PBEsol+D3(BJ) run on Sb2Ge3O9 (space group P63/m), sheet, 1 layer (remark: doubtful: it includes the strain energy of another functional's geometry) finished: formation enthalpy = -1.4 eV per atom
rVV10 run on CdGeSe3 (space group R3m, no. 160), isolated sheet, 2 layers finished: electronic density of states near the Fermi level (within about 0.2 eV) = 0.594 states/eV per atom